DFT results

RhBO₃ in R3̄c, No. 167, wavelength: 589
functional: HSE06 with independent particles, at 589 nm
real part of the refractive index at 589 nm from HSE06 bands (provided the direct gap exceeds the photon energy): 2.299
birefringence Δn at 589 nm from the HSE06 band structure (for a photon energy below the direct gap): 0.086

Sc2WO6 in P42/mnm, wavelength: 589
functional: HSE06 with independent particles, at 589 nm
real part of the refractive index at 589 nm from HSE06 bands (provided the direct gap exceeds the photon energy): 2.19
birefringence Δn at 589 nm from the HSE06 band structure (for a photon energy below the direct gap): 0.083

Bi6TiO8(PO4)2 in C2, wavelength: 589
functional: HSE06 with independent particles, at 589 nm
real part of the refractive index at 589 nm from HSE06 bands (provided the direct gap exceeds the photon energy): 2.16
birefringence Δn at 589 nm from the HSE06 band structure (for a photon energy below the direct gap): 0.063

gamma-Ta₂Ba₄O₉ in P6₃/m, No. 176, wavelength: 589
functional: HSE06 with independent particles, at 589 nm
real part of the refractive index at 589 nm from HSE06 bands (provided the direct gap exceeds the photon energy): 1.90
birefringence Δn at 589 nm from the HSE06 band structure (for a photon energy below the direct gap): 0.066

Ba3In4O9 in R32, wavelength: 589
functional: HSE06 with independent particles, at 589 nm
real part of the refractive index at 589 nm from HSE06 bands (provided the direct gap exceeds the photon energy): 2.001
birefringence Δn at 589 nm from the HSE06 band structure (for a photon energy below the direct gap): 0.051

MgHfO3 in R-3, wavelength: 589
functional: HSE06 with independent particles, at 589 nm
real part of the refractive index at 589 nm from HSE06 bands (provided the direct gap exceeds the photon energy): 1.89
birefringence Δn at 589 nm from the HSE06 band structure (for a photon energy below the direct gap): 0.078

yttrium oxytelluride in I4/mmm, No. 139, wavelength: 589
functional: HSE06 with independent particles, at 589 nm
real part of the refractive index at 589 nm from HSE06 bands (provided the direct gap exceeds the photon energy): 2.61
birefringence Δn at 589 nm from the HSE06 band structure (for a photon energy below the direct gap): 0.359